DFT results

Compound & Symmetry & System & Method & Remark & Seebeck coefficient S at T = 600 K and doping concentration 1e+18 cm⁻³ [μV K⁻¹] & Seebeck coefficient S at T = 600 K and doping concentration 1e+19 cm⁻³ [μV K⁻¹] & Seebeck coefficient S at T = 600 K and doping concentration 1e+20 cm⁻³ [μV K⁻¹] & Seebeck coefficient S at T = 600 K and doping concentration 1e+21 cm⁻³ [μV K⁻¹] \\
\hline
Li2CeN2 & P-3m1 & holes & r2SCAN + SOC & The undoped crystal's own electrons and holes change the coefficient by 10 μV/K or more up to 10¹⁸ per cm³ at 900 K, and the second set's often at heavier doping and lower temperature too. Those values hang on the gap, and on giving electrons and holes the same relaxation time. r2SCAN usually makes a gap too narrow. HSE06 gives these bands a gap of 2.68 eV & 691 & 493 & 303 & 163 \\
SiP2Se6 & R3, No. 146 & p-type conduction & HSE06 + SOC & - & 779 & 581 & 383 & 188 \\